Simulation summary

Task: estimate the DFT (r2SCAN) result for Cd3HgSSe2Te (#8).
Answer: volume 30 Å³/atom

Task: estimate the AM05 result for NbP2 (C2/m).
Answer: volume 15 Å³/atom

Q: What does hybrid DFT (HSE06) give for Sc3Bi2AgSe8 (scandium bismuth silver selenide) (#160)?
A: The volume is 28 Å³/atom.

Q: What does DFT (PBEsol) give for In6P2As3Sb (P3m1)?
A: The volume is 28 Å³/atom.